GGA-PBE gives Ga5AlP3N3 [Cm, monoclinic] a mixing energy relative to Ga5AlN6 and Ga5AlP6 in the Cm structure of 172.6 meV/atom.